Simulation summary

Within rev-vdW-DF2//r2SCAN+rVV10, (cyclopentadienyl)tris(dimethylamido)hafnium adsorbed on a full inhibitor layer of butylamine (bound by BuNH2 → C4H10N* + ½ H2; 6.1 per nm²), less one molecule per cell, on bare W(110) (1.48 nm² cell) (remark: not checked against measurements) is found to have an E_ads of the molecule (negative = bound) of -0.63 eV.

Within ωB97M-V//r2SCAN+rVV10, (1,3-cyclohexadiene)(p-cymene)ruthenium adsorbed on a-Al2O3 with an OH site density of 7.2 sites/nm² (cell footprint 1.11 nm²) (remark: not checked against measurements; includes a surface proton's move; one patch of a glass that a learned potential made; the slab has a lower form) is found to have an E_ads of the molecule (negative = bound) of -1.41 eV.